DFT results

| Compound | Symmetry | System | Functional | Remark | Result | expt. |
|---|---|---|---|---|---|---|
| pyrite-type PtP2 | - | - | r2SCAN | - | crystal density 9.110 g/cm^3; mean nearest-neighbor separation 2.252 Å; unit-cell parameter a 5.723 Å; ⟨d_NN⟩ (Pt site, 6-fold coordination) 2.403 Å | density = 9.01 g/cm³ (298 K), a = 5.68 Å (C2 (pyrite type)) |
| La2AgAuGa4 | Amm2 | - | r2SCAN | - | calculated band gap 0.00 eV | - |
| RuP4 | C2221 | - | MACE-MPA-0 (machine-learned potential) | - | formation energy per atom -0.43 eV/atom | - |
| AgCuPS4 | I-4 | (001) plane strained biaxially by +1.5%, remaining dimensions unchanged | r2SCAN | doubtful: the average over energy may be far from the value at the Fermi level itself, and can even change the other way | D(E) averaged from about 0.2 eV below to about 0.2 eV above E_F 0.638 states/eV per atom | - |